Computed values

At the vdW-DF-C09 level, BaSnO2 [P4/nmm] shows a heat of formation of -1.9 eV per atom. According to bond-order (force field), ordered Zn0.5Cd0.5Te [P-4m2] (+1.2% biaxial strain in the (001) plane) has an elastic strain energy of 1.572 meV atom⁻¹ and a ⟨σ_∥⟩ (tension positive) of 0.680 GPa. At the rev-vdW-DF2 level, W3MoS5Se3 [Pm] shows a minimum first-shell distance around W of 2.402 Å and a longest W–X distance (X = first-shell neighbor) of 2.545 Å. At the DFT (PBE) level, W6ZnSiSe6 [P-6] (at 6 GPa) shows a unit-cell edge length a of 7.892 Å, a c-axis lattice parameter of 4.565 Å, a ρ_calc of 11.27 g/cm³, an average nearest-neighbor distance ⟨d_NN⟩ of 2.628 Å, a minimum first-shell distance around Zn of 2.951 Å and a longest Zn–X distance (X = first-shell neighbor) of 3.141 Å.